First-principles data

Q: What does r2SCAN give for a Zn atom (bonded to 4 O; 3.53 Å from the defect) at an O vacancy (charge 0; the missing O was bonded to 3 In; nearest metals In at 1.7 Å, In at 2.0 Å, In at 2.3 Å, Ga at 3.0 Å and Ga at 3.5 Å) in amorphous In-Ga-Zn oxide (In:Ga:Zn = 3:2:1) (remark: such values missed their lab check; a learned potential made the glass; the sign means little, as η is near 1)?
A: The quadrupole coupling C_Q of ⁶⁷Zn is -7.4 MHz and the field-gradient asymmetry η is 0.97.